First-principles data

1. intermediate of the gas-phase protolysis Sc(Me-amd)Cp2 + HCl → ScCp2Cl + HMe-amd, singlet, whose only reacting bonds are the old Sc-N and the new H-N; HMe-amd: N,N'-dimethylacetamidine, Me-amd: N,N'-dimethylacetamidinate: ωB97X-D3(BJ) length of the Sc–N bond that is cleaved in the reaction 2.25 Å, Mayer bond order of the Sc–N bond broken in the reaction 0.91, length of the H–Cl bond that is cleaved in the reaction 1.84 Å, Mayer bond order of the H–Cl bond broken in the reaction 0.41, r(Sc–Cl) for the bond made in the reaction 4.43 Å, Mayer bond order of the new Sc–Cl bond made by the reaction 0.05
2. transition state of the gas-phase ligand exchange Sc(Me-amd)Cp2 + SiH3N(CH3)2 → Sc(N(CH3)2)Cp2 + SiH3N(C(CH3)(NCH3))(CH3), singlet path, step 2 of 2; Me-amd: N,N'-dimethylacetamidinate: ωB97X-D3(BJ) length of the Sc–N bond that is cleaved in the reaction 2.48 Å, Mayer bond order of the Sc–N bond broken in the reaction 0.27, length of the Si–N bond that is cleaved in the reaction 3.28 Å, Mayer bond order of the Si–N bond broken in the reaction 0.00, r(Sc–N) for the bond made in the reaction 2.07 Å, Mayer bond order of the new Sc–N bond made by the reaction 0.82